We ran DFT-PBEsol on Pd3CuGa2 (space group P4/mmm, #123) and found that its computed band gap is 0.00 eV.